Within RPBE//r²SCAN+rVV10, the reaction O-SiH2(SiH3)* + H2O → O-SiH2(OH)* + SiH4 (co-reactant's ligand exchange; following O-H* + Si3H8 → O-SiH2(SiH3)* + SiH4; the grafted Si is bonded to one O of the surface) on SiO2(101) (α-cristobalite, 4.9 single silanols/nm²) (periodic cell with a 1.63 nm² cross section) (remark: r2SCAN+rVV10 missed its lab check on barriers) is found to have an activation energy from the adsorbed state of 1.58 eV, a relative energy of the TS (separated reactants = 0) of 1.26 eV and a reverse activation energy relative to the adsorbed products of 2.46 eV.
Within RPBE//rev-vdW-DF2, the reaction Al(CH3CH(CH2)CH3)3* → Al(CH3CH(CH2)CH3)2* + CH3CH(CH2)CH3* on Al/Ni-terminated NiAl(110) precovered with 1.8 acac per nm² (1.64 nm² cell, acac: acetylacetonate) is found to have a transition-state energy relative to the gas-phase reactant of 1.98 eV and a difference in gas-referenced transition-state energy between the covered and clean surfaces (covered − clean) of 1.12 eV.
Within PBEsol on rescaled r²SCAN geometries, an unsupported (100) film with a thickness of 0.69 nm, made of NbAs [I41md] (slab of 4 atomic layers, ordered F adlayer (2.4 atoms/nm²) on the top surface) (remark: this method missed its lab check on elements' work functions) is found to have an average work function of the top and bottom surfaces of 4.52 eV.
cleavage of TaI5* into TaI4* + I* on an Al3Ta(110) slab terminated by Al and pre-covered by 3.6 CH3CH(CH2)CH3 per nm² (simulation cell of 1.4 nm² in the surface plane) was studied in optB88-vdW//rev-vdW-DF2 (remark: the same calculation in rev-vdW-DF2 missed its lab check on clean surfaces' barriers; the layer rearranges into a higher form than its reference, and a lower one may exist; it binds differently on the clean surface), where its difference in gas-referenced transition-state energy between the covered and clean surfaces (covered − clean) equals 1.67 eV.
the reactant complex of the gas-phase ligand exchange MoBr4 + SiCl4 → MoBr3Cl + SiBrCl3 (triplet) was studied in ωB97M-V//ωB97X-D3(BJ) (remark: not checked against measurements), where its enthalpy at 298 K with respect to the infinitely separated reactants equals -11.1 kJ/mol.
Within HSE06, the Ca-Li pair (Ca(Al)–Li(Al)) in w-AlN (charge -2, spin 1/2, about Cs symmetry, nucleus: Al with 4 N at 1.86 to 1.90 Å, 4.5 Å from the atom with the most spin, mean of 2 alike) is found to have a ²⁷Al CQ of 2.99 MHz, an EFG asymmetry parameter η of 0.23, a net spin within the atom's Voronoi cell of 0.003 electrons, a site-projected net spin of p character (PAW sphere) of 0.002 electrons and a d-orbital spin population in the atom's PAW sphere of 0.001 electrons.
Within r2SCAN, one impact of a neutral 35 eV Ar atom on bare amorphous Al2O3 (incident along the normal, aimed at a point 0.1 Å from the middle of the widest gap between the top atoms, on a line that passes 0.60 Å from O 1.6 Å below the top and 1.78 Å from Al 1.7 Å below the top, slab at 0 K, at the moment of the greatest force on the projectile) (remark: not checked against measurements; one trajectory, not a mean; a learned potential made the glass) is found to have a system potential energy measured from that of the unperturbed target and the free projectile of 10.85 eV.
an extra Zr atom in amorphous W50Si20N30 (relaxed from the largest voids, mean over sites) was studied in r2SCAN (remark: not checked against measurements; a learned potential made the glass; the glass settled further at some sites), where its dissolution energy relative to bulk Zr equals -1.21 eV.
The band of the bend of OH bonded to Hf and Mo (mixed with the Hf-O stretch of OH bonded to Hf and Mo; the lower in wavenumber of 2 such; one mode per cell) at the reacting site after the step O-MoF5* + H2O → O-MoF4(OH)* + HF (earlier: MoF6 binds at O-H and loses F as HF) on hydroxylated monoclinic HfO2(-111) with terminal and bridging OH densities of 2.3 and 2.3 nm⁻² respectively (lateral cell size 1.3 nm²) was studied in r²SCAN+rVV10 (remark: such values missed their lab check in r2SCAN+rVV10; other bonds also changed, which the equation doesn't show; the product may have lower forms; less sure, as it couples to atoms that were held), where its ω_harm equals 418 cm^-1.
Within HSE06//r²SCAN+rVV10, a rearranged, initially bare monoclinic ZrO2(001) surface in which 0.9 O atoms per nm² have each been replaced by 2 Br (lateral cell area of 1.07 nm²) is found to have a vacuum-level shift ΔE_vac from the unmodified surface, with the slab-interior potential as reference of 0.33 eV.
Within r²SCAN on HSE06 geometries, the N-Na pair (N(O)–Na(Mg)) in periclase (MgO) (charge 0, spin 1, about C2v symmetry, nucleus: O with 6 Mg at 2.09 to 2.13 Å, 2.92 Å from the atom with the most spin, mean of 4 alike) is found to have an electric quadrupole interaction constant eQV_zz/h of O-17 of 0.56 MHz and a net spin within the atom's Voronoi cell of 0.040 electrons.
Within RPBE//rev-vdW-DF2, the surface reaction SiICH3(ad) → CH3(ad) + SiI(ad) on Si-terminated TiSi2(021) (C49 phase, axis order a < c < b) is found to have a reaction barrier measured from the adsorbed reactant of 1.34 eV.